{"compound": "CdO", "space_group": "Fm-3m", "method": "HSEsol", "highest Γ phonon frequency (with NAC) [cm⁻¹]": 484, "ω_LO(Γ) [cm⁻¹]": 484, "measured": "zone-centre LO phonon 527 cm⁻¹ (cubic)"}
{"compound": "Ta2AlC MAX phase", "space_group": "P63/mmc", "method": "PBE0", "remark": "the same as without the splitting, since it is a metal in PBE0", "highest Γ phonon frequency (with NAC) [cm⁻¹]": 695}
{"compound": "AlSb", "space_group": "F-43m", "method": "BLYP", "highest Γ phonon frequency (with NAC) [cm⁻¹]": 308, "ω_LO(Γ) [cm⁻¹]": 308, "measured": "zone-centre LO phonon 42 meV (infrared reflectivity)"}
{"compound": "zinc-blende manganese monosulfide", "method": "RPBE", "highest Γ phonon frequency (with NAC) [cm⁻¹]": 311, "ω_LO(Γ) [cm⁻¹]": 311}
{"compound": "scheelite-type strontium tungsten oxide", "method": "PBEsol, harmonic, on the crystal relaxed again in that", "highest Γ phonon frequency (with NAC) [cm⁻¹]": 915}
{"compound": "rutile manganese difluoride", "method": "BLYP", "highest Γ phonon frequency (with NAC) [cm⁻¹]": 440}
{"compound": "2H-WSe2", "space_group": "P63/mmc", "method": "r2SCANh", "highest Γ phonon frequency (with NAC) [cm⁻¹]": 315}
{"compound": "ilmenite nickel titanium oxide", "space_group": "R-3, no. 148", "method": "revPBE", "highest Γ phonon frequency (with NAC) [cm⁻¹]": 679}
{"compound": "rock-salt TiN", "space_group": "Fm-3m", "method": "r2SCANh", "remark": "the same as without the splitting, since it is a metal in r²SCANh", "highest Γ phonon frequency (with NAC) [cm⁻¹]": 536}
{"compound": "rock-salt niobium(IV) carbide", "space_group": "Fm-3m, no. 225", "method": "vdW-DF-cx", "remark": "the same as without the splitting, since it is a metal in vdW-DF-cx", "highest Γ phonon frequency (with NAC) [cm⁻¹]": 539}
{"compound": "fluorite-type strontium difluoride", "method": "r2SCAN+D3", "highest Γ phonon frequency (with NAC) [cm⁻¹]": 392, "ω_LO(Γ) [cm⁻¹]": 392, "measured": "zone-centre LO phonon 383 cm⁻¹ (300 K)"}
{"compound": "pyrochlore yttrium dititanate", "method": "B3LYP", "highest Γ phonon frequency (with NAC) [cm⁻¹]": 781}